* Si(100)-(2×1), with one F on each dimer atom, surface Si atom (bonded to F and 3 Si, and to N of the adsorbate; 1.3 Å below the adsorbate-free surface's top heavy atom) beside intact adsorbed N2H4, coverage 0.85 per nm²: HSE06 ΔSCF on r²SCAN+rVV10 geometries core-level Si 2p3/2 binding energy (from the vacuum level of the adsorbate-free surface, calibrated to one measured line) 107.09 eV, core-level Si 2p3/2 binding-energy shift (relative to the substrate's own line) 1.37 eV
* amorphous SiO2 bearing 4.1 OH groups per square nanometer, surface Si atom (bonded to 4 O; 1.7 Å below the surface's top heavy atom; one of 7 alike): HSE06 ΔSCF on r²SCAN+rVV10 geometries (remark: its lab check passed, but had no case like this; one small patch, and a learned potential made the glass; the surface is metastable, as it has a lower form) core-level Si 2p3/2 binding energy (from the vacuum level, calibrated to one measured line) 108.93 eV, core-level Si 2p3/2 binding-energy shift (relative to the substrate's own line) 0.02 eV